{"formula": "hydroxylated monoclinic HfO₂(-111) surface (2.3 terminal OH/nm², 2.3 bridging OH/nm²)", "case": "surface Hf atom (bonded to 6 O, and to Cl of the adsorbate; 1.8 Å below the adsorbate-free surface's top heavy atom; one of 2 alike) beside intact adsorbed SiCl4, surface concentration Γ = 0.76 nm⁻²", "xc": "HSE06 ΔSCF on r2SCAN+rVV10 geometries", "remark": "its lab check passed, but had no case like this; its calibration, in a metal, may not carry over; at best metastable, as a reacted form is lower; less sure for a transition metal in a compound", "Hf 4f7/2 binding energy (referenced to the vacuum level of the adsorbate-free surface, calibrated to one measured line) [eV]": 21.38}